Computed values

Sc6PdBi2 (P-62m) was studied in r2SCAN meta-GGA, where its worst-axis resistivity scaling figure of merit ρ_0 × λ equals 51.8 ×10⁻¹⁶ Ω m² and its spin polarization of the current equals 57 %.
Within r2SCAN meta-GGA, YPd4Au5 (C2/m) is found to have an Y 4d orbital occupancy per atom of 2.0, an occupied Y 4d band center relative to the Fermi level of -3.53 eV, a Pd 4d orbital occupancy per atom of 9.4, an occupied Pd 4d band center relative to the Fermi level of -2.47 eV, an Au 5d orbital occupancy per atom of 9.7 and an occupied Au 5d band center relative to the Fermi level of -4.36 eV.
Within r2SCAN+rVV10, RbMgPdCl6 (C2) is found to have a saturation magnetisation μ_0M_s of 0.046 T.
ZnTiAs2O6 (Cm) was studied in r2SCAN meta-GGA, where its Zn 3d orbital occupancy per atom equals 9.9, its DOS-weighted average of E − E_VBM over occupied Zn 3d states equals -4.25 eV, its Ti 3d orbital occupancy per atom equals 1.9, its DOS-weighted average of E − E_VBM over occupied Ti 3d states equals -3.29 eV, its As 4s orbital occupancy per atom equals 1.4 and its DOS-weighted average of E − E_VBM over occupied As 4s states equals -6.40 eV.
Sc2IrPt (Fm-3m) was studied in r2SCAN meta-GGA, where its real dielectric function ε_1(633 nm) equals -8.0 and its dielectric loss factor ε″ at 633 nm wavelength equals 7.4.
Within r2SCAN meta-GGA, Al4SnS7 (Pmn2_1) is found to have an electron band mass of 1.20 m_e.
Mg14FeZn (P-6m2) was studied in r2SCAN meta-GGA, where its DOS at E_F equals 0.46 per eV per atom.
Within r2SCAN meta-GGA, CaNi2RuGa4 (R-3m) is found to have a plasma frequency of 3.90 eV, an rms electron group velocity at E_F of 4.41 ×10⁵ m/s, a figure of merit ρ_0λ of 17.4 ×10⁻¹⁶ Ω m², a smallest intraband plasma frequency of 1.82 eV, a plasma frequency along the direction where it is highest of 4.60 eV and a resistivity–mean free path product along the best axis of 12.9 ×10⁻¹⁶ Ω m².
C12H15N3S (P-1) was studied in r2SCAN+rVV10, where its energy above the ground-state hull equals 185 meV atom⁻¹, its atomization energy per atom equals 4.72 eV per atom and its mass density equals 1.37 g/cm^3.
Na2MnGeF6 (R3) was studied in r2SCAN+U, where its E_form equals -2.67 eV per atom.
AgPdGaO4 (Imma) was studied in r2SCAN shifted to the HSE06 gap, where its real part of the refractive index for E ∥ a at 589 nm equals 4.00, its n_b(589 nm) equals 3.52 and its refractive index along the c axis at 589 nm equals 3.61.
HfTi4Rh (C2/m) was studied in r2SCAN meta-GGA, where its shear modulus G equals 63.8 GPa, its Young's modulus equals 165 GPa, its Poisson coefficient equals 0.29, its mass density equals 7.64 g/cm^3, its bulk modulus equals 133 GPa and its Ranganathan–Ostoja-Starzewski anisotropy index equals 0.14.